DFT results

Task: estimate the r²SCAN+rVV10 result for the band of the antisymmetric C-H stretch of CH3 bonded to N (the higher in wavenumber of 2 such; 5 modes per cell) at the reacting site after the step O-H* + HfCp(NMe2)3 → O-Hf(NMe2)3* + CpH on α-cristobalite SiO2(101) with 4.9 single silanols per nm² (1.6 nm² cell) (remark: not checked against measurements; the product may have lower forms).
Answer: infrared intensity (per cell, field normal to the surface) 18 km/mol

Task: estimate the PBEsol result for the band of the scissor of CH2 bonded to C and N (mixed with the antisymmetric deformation of CH3 bonded to C; 3 modes per cell) at the reacting site after the step Si-H* + Hf(NEt2)4 → Si-Hf(NEt2)3* + HNEt2 on Si(100)-(2×1), with one H on each dimer atom (1.2 nm² cell) (remark: not checked against measurements; the product may have lower forms; rough, from few k-points).
Answer: infrared intensity (per cell, summed over both in-plane directions) 9.4 km/mol

Q: What does r²SCAN+rVV10 give for the band of the rock of CH2 bonded to two C (mixed with the rock of CH3 bonded to C; one mode per cell) at the reacting site after the step N-H* + Ru(EtCp)(dmpd) → N-Ru(EtCp)* + Hdmpd (dmpd = 2,4-dimethylpentadienyl) on (0001) face of beta-Si₃N₄ carrying 6.0 NH₂ sites and 6.0 NH sites per nm² (cell covering 1.5 square nanometres) (remark: not checked against measurements; the product may have lower forms)?
A: The infrared intensity (per cell, field normal to the surface) is 4.0 km/mol.

Task: estimate the PBEsol result for the band of the skeletal bend at N bonded to two C and two Ru (the higher in wavenumber of 2 such; one mode per cell) at the reacting site after the step SiMe3(NMe2) → SiMe3* + NMe2* on Ru(0001) surface with a (2×2) overlayer of O in hcp hollows at 0.25 ML coverage (cell covering 1.0 square nanometres) (remark: not checked against measurements; the product may have lower forms).
Answer: infrared intensity (per cell, field normal to the surface) 0.0 km/mol